First-principles data

Q: What does PBEsol on r²SCAN geometries give for the four-layer cubic inclusion on (0001) in CdS (No. 186) (both faces together) (remark: not checked against measurements)?
A: The planar fault energy is 14.9 mJ/m².